First-principles data

HSE06 predicts that tetragonal AgPbF$_4$ in I4/mcm, #140 has a maximum absolute local magnetic moment on Ag (atomic-sphere integration) of 0.61 μ_B.

HSE06 gives rhombohedral Tl$_2$NiRh$_3$F$_{12}$ in R$\bar{3}$m, #166 a maximum absolute local magnetic moment on Ni (atomic-sphere integration) of 1.75 μ_B and a maximum absolute local magnetic moment on Rh (atomic-sphere integration) of 0.25 μ_B.

HSE06 predicts that monoclinic AgSbAsO$_6$ in C2/c, #15 has a maximum absolute local magnetic moment on Ag (atomic-sphere integration) of 0.56 μ_B.

HSE06 predicts that monoclinic BaTiF$_5$ in C2/c, #15 has a maximum absolute local magnetic moment on Ti (atomic-sphere integration) of 0.70 μ_B.

HSE06 gives SrLaMnWO6 in I-4 a maximum absolute local magnetic moment on Mn (atomic-sphere integration) of 4.14 μ_B and a maximum absolute local magnetic moment on W (atomic-sphere integration) of 0.39 μ_B.

HSE06 gives tetragonal Ca$_3$Mn$_2$Si$_3$O$_{12}$ in I4$_1$/a, #88 a maximum absolute local magnetic moment on Mn (atomic-sphere integration) of 3.36 μ_B.

HSE06 predicts that orthorhombic LiCu$_2$BP$_2$O$_8$(OH)$_2$ in P2$_1$2$_1$2$_1$, #19 has a maximum absolute local magnetic moment on Cu (atomic-sphere integration) of 0.78 μ_B.

HSE06 predicts that LiRaFeF6 in P312 has a maximum absolute local magnetic moment on Fe (atomic-sphere integration) of 4.12 μ_B.

HSE06 predicts that Fe2SiO4 in Pnma has a maximum absolute local magnetic moment on Fe (atomic-sphere integration) of 3.49 μ_B. Measurements on Fe2SiO4 (Pnma) find an ordered moment of 3.9 μB (olivine, for Fe, Fe II site, neutron diffraction).

HSE06 predicts that AgVI3 in R-3 has a maximum absolute local magnetic moment on V (atomic-sphere integration) of 2.71 μ_B.

HSE06 gives rhombohedral BiMoF$_6$ in R$\bar{3}$, #148 a maximum absolute local magnetic moment on Mo (atomic-sphere integration) of 1.76 μ_B.

HSE06 gives rhombohedral CeIn$_2$GaI$_6$ in R3, #146 a maximum absolute local magnetic moment on Ce (atomic-sphere integration) of 1.01 μ_B.

HSE06 predicts that LiTl2MoCl6 in R-3m has a maximum absolute local magnetic moment on Mo (atomic-sphere integration) of 2.07 μ_B.

HSE06 gives orthorhombic Ba$_6$Ni$_7$F$_{26}$ in Immm, #71 a maximum absolute local magnetic moment on Ni (atomic-sphere integration) of 1.75 μ_B.

HSE06 predicts that cubic Tl$_4$AgNp$_3$O$_{12}$ in Im$\bar{3}$m, #229 has a maximum absolute local magnetic moment on Np (atomic-sphere integration) of 0.89 μ_B.

HSE06 predicts that monoclinic C$_{10}$H$_{12}$CuN$_8$S$_2$ in P2$_1$/c, #14 has a maximum absolute local magnetic moment on Cu (atomic-sphere integration) of 0.74 μ_B.